Computed values

[PBE0] CsBrCl2 [R-3m, #166]: lowest zone-centre optic mode frequency (negative when imaginary) = 47.91 cm^-1
[rVV10] 1T-VSe2, +1% [0001] uniaxial strain: total magnetic moment per atom = 0.3 μ_B/atom
[DFT-PBEsol] Ti2IrAg [P4/mmm, #123], at the lattice parameters of Sc2IrAg (remark: without LO-TO splitting): highest optical phonon frequency at Γ = 234 cm^-1
[rVV10] Ta2WSnS8 [P3m1, #156], at the lattice parameters of Ta2WSnSe8: calculated energy band gap = 0.0 eV
[PET-OMAD-S (machine-learned potential)] Be2SnPbP4 [I-4, #82]: bulk elastic modulus = 72 GPa
[BLYP] BeCd4Se3Te2 [Imm2, #44], 1 GPa: calculated energy band gap = 0.6 eV
[DFT (LDA)] Rb2MoCl4Br2 [I4/mmm, #139]: average DOS within approximately ±0.2 eV of the Fermi level = 0.529 states/eV per atom, DOS spin polarization near EF = 99.75 %, largest atomic spin magnetic moment = 1.537 μ_B
[DFT-PBEsol] InGaScP3 [P63mc, #186], at the lattice parameters of InGaAlP3 (remark: doubtful): one-third of the trace of the high-frequency dielectric tensor = 10.40, long-wavelength refractive index n∞ averaged over polarisation directions = 3.225
[GFN1-xTB (tight binding)] ordered InP0.8Sb0.2 [Cm, #8]: atomic volume = 28 Å3/atom
[DFT-PBEsol] BaRhGa [P4/nmm, #129] (remark: without LO-TO splitting): highest optical phonon frequency at Γ = 228 cm^-1
[DFT-r2SCAN] Ge2LaNbO6 [R3, #146] (remark: doubtful): electron band mass = 2.97 mₑ
[DFT-r2SCAN] CrNi2Ag [P4/mmm, #123]: a = 2.588 Å, c-axis length = 7.335 Å, mass per unit volume = 9.372 g/cm3, average nearest-neighbour interatomic distance = 2.483 Å, smallest first-neighbour distance of silver = 2.588 Å, first-shell Ag bond distance (max.) = 2.742 Å